Computed values

compound & symmetry & functional & remark & direction-averaged hole mass m$_h$ (harmonic mean) [m_e] \\
\hline
Ge$_3$Si$_2$ & R3m & GFN1-xTB (tight binding) & doubtful: the gap is so narrow that the bands may be inverted & 0.131 \\